Simulation summary

Within HISS, Co2FePd5 in Cmmm is found to have a density of states within about 0.2 eV of the Fermi level of 0.289 states/eV per atom, a spin polarisation near the Fermi level of -31.61 % and a largest spin moment on one atom of 3.575 μB. Within HLE17, AgAl3InRu2 in Amm2 is found to have a density of states within about 0.4 eV of the Fermi level of 0.401 states/eV per atom. Within HSE06, ScGa2InN4 in Pmm2 is found to have a density of 5.628 g/cm³, a mean distance to the nearest neighbour of 2.009 Å, a lattice constant a of 3.328 Å, a lattice constant b of 6.611 Å, a lattice constant c of 4.764 Å and a mean distance from the In site to its 4 nearest neighbours of 2.138 Å. Within HSE06+D3(BJ), Pt2S2Se4Ti in P3m1 (at 1.5 GPa) is found to have a calculated band gap of 0.00 eV. Mg4SSe6Sn4Te in Cm was studied in MACE-MPA-0 (machine-learned potential) (remark: without LO-TO splitting), where its highest zone-center phonon frequency equals 312 cm⁻¹. Al4BaGe4Sr in Cmmm was studied in MS1, where its calculated band gap equals 0.00 eV. 2H-S2Sn (+2.4% shear strain between [1-100] and [11-20]) was studied in rVV10, where its calculated smallest direct gap equals 1.865 eV. In experiments on unstrained S2Sn (CdI2 type (C6), P-3m1), the smallest direct gap is 2.88 eV (direct transition, optical absorption). Within PBEsol, In2Ni8Sb in C2/m is found to have a density of states within about 0.4 eV of the Fermi level of 1.066 states/eV per atom.